DFT results

Within r2SCAN, the tetragonal Ti3BiTe(001) surface (P4/nmm, no. 129) is found to have a WF of 4.17 eV.